First-principles data

Q: What does r2SCAN give for InGaAl2N4 (space group I-42m)?
A: The atomic volume is 11.8 Å^3/atom.